Computed values

polar orthorhombic (Pca21) Hf0.5Zr0.5O2 with La on 3.12% of the cation sites and F on 1.56% of the anion sites, zero external stress, random alloy modelled by one Zr16Hf15LaO63F SQS
functional: r2SCAN+rVV10
mean Bader charge on O atoms: -1.35 e